Calculated properties

Crystal; Symmetry; Method; Result
ordered Ir2Si0.5Ge0.5; #187; DFT (PBEsol); "D_calc 17.34 g/cm3; average nearest-neighbor distance 2.510 angstrom; a-axis lattice constant 4.194 angstrom; c-axis length 5.466 angstrom; Ir-site bond distance averaged over the first neighbor shell 2.730 angstrom"
Hf3SnO8; #121; DFT (PBE); "D_calc 9.482 g/cm3; average nearest-neighbor distance 2.043 angstrom; a-axis lattice constant 5.092 angstrom; c-axis length 10.56 angstrom; average distance from the Sn site to its 4 nearest neighbors 2.000 angstrom"